r2SCAN ΔSCF on r2SCAN+rVV10 geometries run on Mo(110)-(2×1) with 0.5 ML of O in threefold hollow sites, Cl atom (bonded to Mo, and to 2 Mo of the surface) of intact adsorbed MoOCl4, 0.89 nm⁻² coverage (remark: its lab check passed, but had no case like this; partly dissociated, with a bond stretched by over 18%; at best metastable, as a reacted form is lower) finished: Cl 2p3/2 binding energy (referenced to the Fermi level, calibrated to one measured line) = 198.75 eV
HSE06 ΔSCF on r2SCAN+rVV10 geometries run on clean (-111) face of HfO2 in the monoclinic phase, Cl atom (in Cl2Si; bonded to Si) of the adsorbed product of the step SiCl3* → SiCl2* + Cl* (earlier: Si2Cl6 dissociates at its bond to SiCl3; SiCl3 = trichlorosilyl), 0.76 nm⁻² coverage (remark: its lab check passed, but had no case like this; the product may have lower forms) finished: Cl 2p3/2 core-level binding energy (CLBE, from the surface's pre-adsorption vacuum level, aligned to one measured peak) = 205.32 eV
PBEsol ΔSCF on r2SCAN+rVV10 geometries run on OH-terminated m-ZrO2(-111) (4.5 bridging OH nm⁻²), Cl atom (in Cl4Ta; bonded to Ta; accepting an H bond from O) of the adsorbed product of the step O-H* + TaCl5 → O-TaCl4* + HCl, 0.75 nm⁻² coverage (remark: its lab check passed, but had no case like this; the product may have lower forms) finished: Cl 2p3/2 core-level binding energy (CLBE, from the surface's pre-adsorption vacuum level, aligned to one measured peak) = 203.57 eV
HSE06 ΔSCF on r2SCAN+rVV10 geometries run on Si0.5Ge0.5(100)-(2×1), with one H on each dimer atom, Cl atom (bonded to Ta; Cl-Ta 2.34 Å; one of 4 alike) of intact adsorbed TaCl5, coverage 0.82 per nm² (remark: its lab check passed, but had no case like this; one random arrangement of the alloy) finished: Cl 2p3/2 core-level binding energy (CLBE, from the surface's pre-adsorption vacuum level, aligned to one measured peak) = 203.66 eV
r2SCAN ΔSCF on r2SCAN+rVV10 geometries run on clean (010)-oriented NiSi surface (Pnma convention, b shorter than a and c), Cl atom (bonded to Al, and to Si of the surface) of intact adsorbed AlMeCl2, 0.89 nm⁻² coverage (remark: its lab check passed, but had no case like this; the thin slab distorts; the surface is metastable, as it has a lower form; at best metastable, as a reacted form is lower) finished: Cl 2p3/2 binding energy (referenced to the Fermi level, calibrated to one measured line) = 199.51 eV
PBEsol ΔSCF on r2SCAN+rVV10 geometries run on Si(100)-(2×1), with one H on each dimer atom, Cl atom (in Cl2OV; bonded to V; one of 2 alike) of the adsorbed product of the step Si-H* + VOCl3 → Si-VOCl2* + HCl, coverage 0.85 per nm² (remark: its lab check passed, but had no case like this; the product may have lower forms; less sure, as electrons probably drifted into a level that the hole pulls down) finished: Cl 2p3/2 core-level binding energy (CLBE, from the surface's pre-adsorption vacuum level, aligned to one measured peak) = 203.63 eV
PBEsol ΔSCF on r2SCAN+rVV10 geometries run on (101)-oriented α-cristobalite SiO2 with a single-silanol surface concentration of 4.9 × 10¹⁴ cm⁻², Cl atom (bonded to W; one of 2 alike) of intact adsorbed WO2Cl2, 0.61 nm⁻² coverage (remark: its lab check passed, but had no case like this) finished: Cl 2p3/2 core-level binding energy (CLBE, from the surface's pre-adsorption vacuum level, aligned to one measured peak) = 205.66 eV
HSE06 ΔSCF on r2SCAN+rVV10 geometries run on Ge(100)-(2×1), with one OH and one H on each dimer, and every OH on the same side of the row, Cl atom (in Cl3Zr; bonded to Zr; one of 3 alike) of the adsorbed product of the step O-H* + ZrCl4 → O-ZrCl3* + HCl, coverage 0.78 per nm² (remark: its lab check passed, but had no case like this; the product may have lower forms) finished: Cl 2p3/2 core-level binding energy (CLBE, from the surface's pre-adsorption vacuum level, aligned to one measured peak) = 202.91 eV
r2SCAN ΔSCF on r2SCAN+rVV10 geometries run on clean (110) surface of InP, Cl atom (in Cl3Si; bonded to Si; Cl-Si 2.06 Å; one of 2 alike) of the adsorbed product of the step Si2Cl6 → SiCl3* + SiCl3* (SiCl3 = trichlorosilyl), 0.68 nm⁻² coverage (remark: its lab check passed, but had no case like this; the product may have lower forms) finished: Cl 2p3/2 core-level binding energy (CLBE, from the surface's pre-adsorption vacuum level, aligned to one measured peak) = 204.37 eV
PBEsol ΔSCF on r2SCAN+rVV10 geometries run on β-Si3N4(0001) carrying 6.0 F nm⁻² and 6.0 NH nm⁻², Cl atom (bonded to Al; one of 3 alike) of intact adsorbed AlCl3, 0.67 nm⁻² coverage (remark: its lab check passed, but had no case like this) finished: Cl 2p3/2 core-level binding energy (CLBE, from the surface's pre-adsorption vacuum level, aligned to one measured peak) = 204.62 eV
r2SCAN ΔSCF on r2SCAN+rVV10 geometries run on pristine anatase TiO2(101), Cl atom (bonded to Al) of intact adsorbed AlCl3, 0.86 nm⁻² coverage (remark: its lab check passed, but had no case like this) finished: Cl 2p3/2 core-level binding energy (CLBE, from the surface's pre-adsorption vacuum level, aligned to one measured peak) = 204.23 eV